Calculated properties

| formula | symmetry | theory | result |
|---|---|---|---|
| AlHCl₂ | Immm | r2SCAN+rVV10 | density 2.39 g/cm3; energy relative to competing phases -8 meV atom⁻¹; atomization energy per atom 3.45 eV/atom |
| Sn₂MgBaO₆ | C2/m | r2SCAN meta-GGA | mean atomic volume 16 A^3/atom |